r2SCAN run on silicon carbide (P6_3mc, No. 186), 6H, uniaxial tensile stress along [10-10] finished: d(Si–C) of the most stretched bond at tensile strain ε = 0% = 1.884 Å, d(Si–C) of the most stretched bond at tensile strain ε = 1% = 1.895 Å, d(Si–C) of the most stretched bond at tensile strain ε = 2.5% = 1.913 Å, d(Si–C) of the most stretched bond at tensile strain ε = 5% = 1.946 Å, d(Si–C) of the most stretched bond at tensile strain ε = 7.5% = 1.984 Å, d(Si–C) of the most stretched bond at tensile strain ε = 10% = 2.028 Å